Calculated properties

r2SCAN+rVV10//rev-vdW-DF2 predicts that Cu(hfac)(cod) adsorbed on Al-terminated θ-CuAl2(001) (cod: 1,5-cyclooctadiene, hfac: hexafluoroacetylacetonate) (remark: the same calculation in rev-vdW-DF2 missed its lab check; a bond is so stretched that an adsorbate may be little more than its pieces; some starts fell apart, so it may be short-lived) has an adsorption energy (negative if bound) of -3.27 eV and a formation energy (against Cu(s), CH4(g), H2O(g), HF(g) and H2(g)) of 16.45 eV.
ωB97M-V//ωB97X-D3(BJ) gives the gas-phase dissociation GeCl3(NH2) → GeCl2(NH2) + Cl (remark: not checked against measurements) a bond dissociation energy at 0 K of 3.85 eV.
binary-encounter-Bethe (BEB) theory on Hartree-Fock orbitals with an ωB97M-V threshold predicts that gaseous Mn(MeCp)(CO) (name: carbonyl(methylcyclopentadienyl)manganese) (remark: not checked against measurements; Hartree-Fock's electronic state may differ from DFT's) has a peak total electron-impact ionization cross section of 18.7 Å² and an electron energy at the peak of the ionization cross section of 80 eV.
r2SCAN+rVV10 gives the reaction O-H* + AlHMe2 → O-AlMe2* + H2 (first ligand exchange) on α-cristobalite SiO2(101) surface with 4.9 single silanol groups/nm² (calculated in a cell of 1.63 square nanometers) a length of the new Al-O bond in the product of 1.74 Å.
ωB97M-V/SMD//B3LYP-D4 predicts that the first transition state in the aqueous cleavage of the In-O bond of In(OH)2(H2O)-OIn(OH)2(H2O) (a cluster model of In2O3) by HCl (3 further explicit waters, etchant at 1 mol/L, its parts already together, a path on which the metal first binds the new group; at this point: In-Cl forms) has a In-O Wiberg bond order (bond to the leaving group) of 0.41, an intrinsic atomic orbital charge on the central In of 1.59 e, an intrinsic atomic orbital charge on the leaving O of -0.90 e and a In-Cl Wiberg bond order (forming bond) of 0.18.
RPBE//rev-vdW-DF2 gives C6H6 overlayer on tetragonal WSi2(112) with Si termination (1.66 nm² of surface per periodic cell) (remark: not checked against measurements; a forced packing, past saturation; lies above a mixture of thinner and denser layers in rev-vdW-DF2) a mean adsorption energy per adsorbate (negative if bound) (3.0 per nm²) of 1.26 eV.
r2SCAN+rVV10 predicts that the reaction Mo(NtBu)2(NMe2)2 → Mo(NtBu)2(NMe2)* + NMe2* (Mo(NtBu)2(NMe2)2 = bis(tert-butylimido)bis(dimethylamido)molybdenum) on a-MoO3 surface (4.1 OH nm⁻²) representing the native oxide of molybdenum (cell footprint 1.46 nm²) (remark: this method missed its lab check on barriers; an electron probably moves on adsorption; from a constrained structure, not a true saddle; one patch of a glass that a learned potential made; the adsorbed molecule is an ion) has an activation barrier (from the adsorbed state) of 0.82 eV.
RPBE ΔSCF on r2SCAN+rVV10 geometries predicts that a surface Ru atom (bonded to 6 Al and 4 Ru, and to Hf and I of the adsorbate; 0.1 Å above the adsorbate-free surface's top heavy atom; one of 2 alike) beside intact adsorbed HfI4 on clean RuAl(110) (at a coverage of 1.00/nm²) (remark: its lab check passed, but had no case like this; partly dissociated, with a bond stretched by over 18%; its calibration, in a metal, may not carry over) has a core-level Ru 3d5/2 binding energy (from the Fermi level, calibrated to one measured line) of 279.05 eV.
RPBE on r2SCAN geometries gives W substituting for Ru in amorphous Ru50Zr50 (avg. over sites) (remark: the same calculation in r2SCAN missed its lab check; a learned potential made the glass; some hops differ from the host atom's; sites were chosen for an easy hop of the host's atom) an activation energy of the vacancy hop relative to Ru's own (barrier difference less binding) of 0.65 eV.
HSE06 on r2SCAN geometries predicts that Se substituting for P at the (110) antiphase boundary in InP (F-43m) (after a lateral shift from the ideal structure, charge state +1) (remark: not checked against measurements) has a segregation energy (on the site nearest the fault plane, negative if bound) of 0.566 eV and a segregation energy (on the lowest site near the fault, negative if bound) of -0.024 eV.
HSE06//r2SCAN+rVV10 gives the removal of one surface atom as SiF2(g) on Si(110) with top-site H termination (one H per top Si atom) and 7.2 F per nm² substituted for H (simulation cell with a 1.25 nm² cross-section parallel to the surface) (remark: not checked against measurements; an upper bound) a removal energy (at the easiest site found, with any ligands taken from the surface) of 3.38 eV.
hybrid DFT (HSE06) predicts that a Ge_2Si≡Ge• centre near the interface of SiO2 on relaxed Si0.25Ge0.75(001) (in the Si0.25Ge0.75, 0.5 Å away from interface 2) (remark: one site in one model; this method failed its lab check on Si and SiC) has a transition level above valence band of Si0.25Ge0.75 (0/-1) of 0.01 eV, a transition level below conduction band of Si0.25Ge0.75 (0/-1) of 0.82 eV, a transition level above valence band of amorphous SiO2 (0/-1) of 4.40 eV and a transition level below conduction band of amorphous SiO2 (0/-1) of 3.08 eV.
RPBE//rev-vdW-DF2 gives Ru(C2H4)(ads) on Ru(0001) (remark: the same calculation in rev-vdW-DF2 missed its lab check) a formation energy (against Ru(s), CH4(g) and H2(g)) of 3.11 eV.
optB88-vdW//r2SCAN+rVV10 predicts that the reaction MoCl5 → MoCl4* + Cl* at a full inhibitor layer of methanesulfonic acid (bound by MeSO3H → CH3SO3* + ½ H2; 5.9 per nm²), less one molecule per cell, on Mo(110) (clean surface) (cell footprint 1.54 nm²) (remark: not checked against measurements; a higher saddle may lie on the way; an unconfirmed saddle; the adsorbed precursor is ionized, so this holds only at about one per cell; the reference layer relaxed to a lower form) has an activation barrier (from the adsorbed state) of 2.24 eV.
harmonic transition-state theory on r2SCAN+rVV10//rev-vdW-DF2 gives SiH2I2(ads) → SiH2I(ads) + I(ads) on Si-terminated NiSi2(111) (remark: the same calculation in rev-vdW-DF2 missed its lab check on barriers) a log10 of the forward rate constant in s⁻¹ (200 °C) of 9.5, a log10 of the forward rate constant in s⁻¹ (300 °C) of 10.0, a log10 of the forward rate constant in s⁻¹ (400 °C) of 10.4, a log10 of the backward rate constant in s⁻¹ (300 °C, per site at unit coverages) of -0.9 and a log10 of the reaction probability per collision from the gas (300 °C) of -2.4.
r2SCAN+rVV10 with HSE06 band edges gives a B_{i} center in rhombohedral MoS2 (remark: a lower state may be missing) a lowest stable charge of -1 e.